[HSE] Pt3LaB (P4mm, tetragonal): density of states within about 0.2 eV of the Fermi level = 0.096 states/eV per atom, shear modulus (Hill average) = 64.97 GPa, Young's modulus (Hill average) = 173.7 GPa, elastic constant C11 = 251.4 GPa, elastic constant C12 = 152.3 GPa, elastic constant C13 = 132.1 GPa